Formula; Symmetry; Case; Theory; Remark; Result
β-Si3N4; P6_3/m, hexagonal; rhodium at an interstitial site, q = -1; r2SCAN; such values missed their lab check; "initial-state ΔEB(N 1s), defective minus perfect crystal, for a single atom 2.4 Å from the defect centre (lower signed value of 2 site types there) -0.15 eV; initial-state N 1s core-level binding energy shift relative to the pristine crystal for an atom 2.4 Å from the defect center (higher value of 2 inequivalent site types at that distance) 0.05 eV; N 1s EB(defective) − EB(pristine) in the initial-state picture for an atom 2.5 Å from the defect centre -0.07 eV; initial-state N 1s core-level binding energy shift relative to the pristine crystal, averaged over 2 atoms at 2.9 Å from the defect center (lower value of 2 inequivalent site types at that distance) -0.65 eV; initial-state ΔEB(N 1s) w.r.t. perfect crystal (avg. of 2 atoms at r = 2.9 Å from defect center, higher-valued of 2 site types at this r) -0.52 eV; initial-state N 1s BE shift vs. the perfect crystal (avg. of 2 atoms, 3.0 Å from defect center) -0.42 eV"
wurtzite GaN; P63mc; Al on Ga's site next to interstitial F, charge +1; r2SCAN; such values missed their lab check; "N 1s EB(defective) − EB(pristine) in the initial-state picture for an atom 1.9 Å from the defect centre -0.01 eV; N 1s EB(defective) − EB(pristine) in the initial-state picture for an atom 2.1 Å from the defect centre 0.11 eV; N 1s EB(defective) − EB(pristine) in the initial-state picture for an atom 2.2 Å from the defect centre 0.13 eV; N 1s EB(defective) − EB(pristine) in the initial-state picture for an atom 2.4 Å from the defect centre 2.78 eV; N 1s EB(defective) − EB(pristine) in the initial-state picture for an atom 3.3 Å from the defect centre 0.63 eV; initial-state N 1s BE shift vs. the perfect crystal (avg. of 2 atoms, 3.5 Å from defect center) 0.48 eV"